Crystal  Case  Theory  Remark  Result
Ti at the hcp Ru Σ13 (31-40)[0001] symmetric tilt boundary  on a Ru site at a distance of 2.5 Å from the grain boundary plane, 1 solute atom per 0.83 nm² of boundary  r²SCAN  this method missed its lab check  segregation energy from a substitutional site in bulk Ru (negative if bound) -0.46 eV
interfacial Ta in the Ru(0001)/N-TiN(111) coincidence interface (N-terminated TiN)  area per solute 1.01 nm², supercell with 16:13 surface cells, rotation angle 13.9°, in-plane strains in TiN of 0.3% and 0.3%  r²SCAN  not checked against measurements; an idealized interface, with no sites tried inside the TiN  segregation energy from a substitutional site in bulk Ru (negative if bound) (most stable site) -1.79 eV